With dielectric-dependent PBE0, we obtain for GaN covered by a-Hf0.7La0.3O1.59N0.18 (remark: a learned potential made the glass) a computed insulator bandgap E_g of 5.094 eV.
Calculations on Pm-3m TbHg(110) covered by P6_3/mmc CrSb(0001) with r²SCAN+rVV10 yield an interfacial work of separation of 2.29 J/m², a shortest interatomic distance across the interface of 2.82 Å and a V_CPD of 0.97 eV.
Calculations on C in place of Si at the interface of C49-TiSi2(131) on Si(111) (1.3×10¹⁴ per cm²) with r2SCAN (remark: another sort of site lies lower; an idealized interface; this method failed its lab check) yield a substitutional impurity energy in the bulk of the silicon, referenced to the principal interfacial site of 0.51 eV, a relative energy ΔE (Si site, Si atomic layer 6, main interface site = 0) of 0.44 eV, a solute energy relative to the main interface site (Si site, third atomic layer on the Si side) of 0.19 eV, an E(Si site, 2nd atomic layer of Si) − E(main interface site) of 0.00 eV, an E(Si site, 1st atomic layer of Si) − E(main interface site) of 0.08 eV and a ΔE (interface interstitial minus main interface site) of -0.38 eV.
Calculations on C2/c BiVO4(010) covered by P6_3/mcm Ti5Si3(10-10) with r²SCAN+rVV10 (remark: this method failed a lab check: work of separation) yield an interfacial work of separation of 3.12 J/m².
Calculations on a TaS2 contact to ML GaSe with r²SCAN+rVV10 with HSE06 band edges (remark: this method failed a lab check: a barrier's change between two contacts, against spectra) yield an n-type Schottky barrier of 2.428 eV and a p-type Schottky barrier of 0.56 eV.
Calculations on 4H-SiC covered by a-Ti0.9Al0.1O1.95 with dielectric-dependent PBE0 (remark: a learned potential made the glass) yield a computed insulator bandgap E_g of 4.752 eV.
With r²SCAN+rVV10, we obtain for Pbcn Rh2O3(100) covered by F-43m ZnS(100) an interfacial work of separation of 1.99 J/m², a shortest interatomic distance across the interface of 2.01 Å and an interface dipole Δ of -0.23 eV.
With r²SCAN+rVV10 with HSE06 band edges, we obtain for the Fd-3m Gd2Sn2O7(110)/Fm-3m HfO2(110) interface (remark: 4f levels left out) a valence band lineup (film measured from the substrate) of -0.74 eV and a conduction band lineup (film measured from the substrate) of -1.62 eV.
With r²SCAN with hybrid band edges, we obtain for amorphous Si0.6Al0.4O0.72N0.72 on GaN (remark: a learned potential made the glass) a valence band lineup (semiconductor measured from the insulator) of -0.159 eV.
With r²SCAN+rVV10, we obtain for the CuZn(110)/Ti-terminated orthorhombic perovskite-type CaTiO3(010) interface an interfacial separation of 2.40 Å.
With r2SCAN, we obtain for crystalline MoTaN2 on a-HfO2 (remark: a learned potential made the glass; this method failed its lab check) an effective workfunction Φ_eff of 4.833 eV.
With r²SCAN+rVV10, we obtain for P6_3/mmc InGaO3(11-20) covered by I-42d AgAlSe2(101) an interfacial work of separation of 1.38 J/m², a shortest interatomic distance across the interface of 1.69 Å and an interface dipole Δ of 1.29 eV.